Computed values

With r²SCAN, we obtain for Ba2CuAuO4 [P4/mmm] (remark: without LO-TO splitting) a highest Γ-point phonon frequency of 585 cm⁻¹.
Calculations on Nb$_{5}$WC$_{3}$N$_{3}$ [P3m1] with PET-OMAD-S (machine-learned potential) (remark: without LO-TO splitting) yield a highest Γ-point phonon frequency of 749 cm⁻¹.